Computed values

When Cr substituting for Cu (site 1 of 2) in kesterite Cu2ZnSnSe4 (I-4) (1 in 8) is calculated with PBEsol+DMFT, the largest long-lived d-shell local moment in the paramagnetic state is 4.701 μB and the largest instantaneous d-electron local moment is 4.734 μB.
We ran PBEsol+DMFT on Y2Ir3Rh (R-3m) and found that its largest long-lived d-shell local moment in the paramagnetic state is 0.030 μB, its largest instantaneous d-electron local moment is 1.238 μB and its effective mass enhancement is 1.017.
When Be4FeSi (F-43m, #216) is calculated with PBEsol+DMFT, the largest long-lived d-shell local moment in the paramagnetic state is 0.000 μB and the largest instantaneous d-electron local moment is 1.560 μB.
When the (10-10) surface of Ca3NiIn3Ge2 (P-62m) (6.3 Å film) is calculated with PBEsol+DMFT, the largest long-lived d-shell local moment in the paramagnetic state is 0.089 μB, the largest instantaneous d-electron local moment is 0.959 μB and the effective mass enhancement is 1.059.
We ran PBEsol+DMFT on VMoNi8 (P4/m) and found that its largest long-lived d-shell local moment in the paramagnetic state is 0.211 μB, its largest instantaneous d-electron local moment is 1.903 μB and its effective mass enhancement is 1.502.
We ran PBEsol+DMFT on TiWGe2Si2 (F222, #22) and found that its largest long-lived d-shell local moment in the paramagnetic state is 0.090 μB, its largest instantaneous d-electron local moment is 1.633 μB and its effective mass enhancement is 1.064.
When PdRhNi2AsP (P4mm, #99) is calculated with PBEsol+DMFT, the largest long-lived d-shell local moment in the paramagnetic state is 0.043 μB, the largest instantaneous d-electron local moment is 1.192 μB and the effective mass enhancement is 1.164.
We ran PBEsol+DMFT on the (010) surface of chromium diarsenide (CrAs2) (Cmc2_1, #36) (11.3 Å thick layer) and found that its largest long-lived d-shell local moment in the paramagnetic state is 1.284 μB, its largest instantaneous d-electron local moment is 2.348 μB and its effective mass enhancement is 2.251.
When ScAlTiO5 (Cmc2_1, #36) is calculated with PBEsol+DMFT, the largest long-lived d-shell local moment in the paramagnetic state is 0.041 μB and the largest instantaneous d-electron local moment is 1.171 μB.
When neutral Mn on the In site in MnCu4In (P6_3mc, #186) (36-atom supercell) is calculated with PBEsol+DMFT, the largest long-lived d-shell local moment in the paramagnetic state is 3.840 μB and the largest instantaneous d-electron local moment is 3.930 μB.
When Fe2NiB (Pnma, #62) is calculated with PBEsol+DMFT, the largest long-lived d-shell local moment in the paramagnetic state is 1.011 μB, the largest instantaneous d-electron local moment is 2.005 μB and the effective mass enhancement is 2.228.
When Ca at the La position in rhombohedral perovskite LaCuO3 (site fraction 1/8) is calculated with PBEsol+DMFT, the largest long-lived d-shell local moment in the paramagnetic state is 0.066 μB and the largest instantaneous d-electron local moment is 0.937 μB.
When the (0001) surface of V3N2 (R-3c, #167) (4.7 Å thick layer) is calculated with PBEsol+DMFT, the largest long-lived d-shell local moment in the paramagnetic state is 0.345 μB, the largest instantaneous d-electron local moment is 1.801 μB and the effective mass enhancement is 1.373.
When AgCoTe2 (R-3m, #166) is calculated with PBEsol+DMFT, the largest long-lived d-shell local moment in the paramagnetic state is 0.144 μB, the largest instantaneous d-electron local moment is 1.310 μB and the effective mass enhancement is 1.200.
When Y4Co3Ga (Pmm2) is calculated with PBEsol+DMFT, the largest long-lived d-shell local moment in the paramagnetic state is 0.342 μB, the largest instantaneous d-electron local moment is 1.459 μB and the effective mass enhancement is 1.382.
We ran PBEsol+DMFT on Ir3Co2 (R-3m) and found that its largest long-lived d-shell local moment in the paramagnetic state is 0.713 μB, its largest instantaneous d-electron local moment is 1.618 μB and its effective mass enhancement is 1.737.